DFT results

HSE06 run on FeCo3Se4 (space group Cm) finished: ion-clamped dielectric constant = 9.22, n = 3.04, linear birefringence = 0.832, below-gap reflectance = 0.255, electronic polarizability = 29.4 Å³ per formula unit
r2SCAN run on Ba2CdB6O12 (space group R-3) finished: average on-site harmonic force constant for barium = 92 N/m, average on-site harmonic force constant for cadmium = 138 N/m, average on-site harmonic force constant for boron = 651 N/m, average on-site harmonic force constant for oxygen = 390 N/m
r2SCAN run on Ta7InO19 (space group P-6c2) finished: average on-site harmonic force constant for indium = 116 N/m, average on-site harmonic force constant for tantalum = 496 N/m, average on-site harmonic force constant for oxygen = 247 N/m
r2SCAN run on InMg2AgS4 (space group Cm) finished: specific heat capacity at constant volume c_V (T = 298 K) = 0.451 J g⁻¹ K⁻¹
r2SCAN+rVV10 run on NaErCl4 (space group P2/c), at 300 K finished: grain-interior phonon thermal conductivity parallel to a at 100 nm grain size = 0.70 W/m·K, lattice thermal conductivity along the b axis within a single 100 nm grain = 0.72 W/m·K, c-axis lattice thermal conductivity of a single 100 nm grain = 0.96 W/m·K
r2SCAN run on Pd2Ca2Ge (space group Fdd2) finished: maximum phonon energy = 31 meV
r2SCAN+rVV10 run on NdYb3S6 (space group P21/m), at 300 K finished: phonon frequency below which 50% of the heat is carried = 43 1/cm, phonon frequency below which 90% of the heat is carried = 95 1/cm
HSE06+SOC run on Zn2Sr2As3 (space group C2/m) finished: intrinsic electrical conductivity in the most conductive direction divided by the relaxation time at 600 K = 0.024 ×10¹⁸ per Ω m s, intrinsic electrical conductivity in the most conductive direction divided by the relaxation time at 900 K = 0.34 ×10¹⁸ per Ω m s, undoped electrical conductivity over relaxation time along the second principal axis at 600 K = 0.013 ×10¹⁸ per Ω m s, undoped electrical conductivity over relaxation time along the second principal axis at 900 K = 0.16 ×10¹⁸ per Ω m s, electrical conductivity divided by relaxation time (undoped, third-best conducting axis, 600 K) = 0.0026 ×10¹⁸ per Ω m s, electrical conductivity divided by relaxation time (undoped, third-best conducting axis, 900 K) = 0.030 ×10¹⁸ per Ω m s
r2SCAN+rVV10 run on Ca3TeSe2 (space group P-3m1), at 300 K finished: lattice thermal conductivity = 7.3 W/m·K, lattice thermal conductivity κ_pure of isotopically pure material = 7.7 W/m·K, κ_lat (grain size 100 nm) = 4.6 W/m·K, lattice heat diffusivity = 5.1 mm²/s, heat capacity at constant volume (C_v) = 1.43 MJ/(m³ K), anharmonic linewidth/frequency (heat-capacity-weighted, %) = 0.99
r2SCAN+rVV10 run on ordered Mg0.5Cd0.5Te (space group P3m1), at 300 K finished: median phonon mean free path for heat conduction = 89 nm, median v_g of heat-carrying phonons = 1.5 km/s, median relaxation time of heat-carrying phonons = 50 ps
r2SCAN+SOC run on BaAg2GeSe3S (space group P1), holes (remark: The undoped crystal's own electrons and holes change the coefficient by 10 μV/K or more up to 10¹⁹ per cm³ at 900 K, and the second set's often at heavier doping and lower temperature too. Those values hang on the gap, and on giving electrons and holes the same relaxation time. r2SCAN usually makes a gap too narrow. HSE06 gives these bands a gap of 1.13 eV) finished: S at carrier concentration 1e+18 cm⁻³ and T = 900 K = 188 μV K⁻¹, S at carrier concentration 1e+19 cm⁻³ and T = 900 K = 322 μV K⁻¹, S at carrier concentration 1e+20 cm⁻³ and T = 900 K = 154 μV K⁻¹
r2SCAN+rVV10 run on RhSb3S8 (space group R-3m), at 600 K (remark: metallic, and in good metals electrons carry most of the heat; the lattice part leaves out scattering by electrons, so may be too high) finished: lattice thermal conductivity (κ_l) along [100] = 3.9 W/m·K, lattice thermal conductivity κ_l in the b direction = 3.9 W/m·K, lattice thermal conductivity along the c axis = 0.89 W/m·K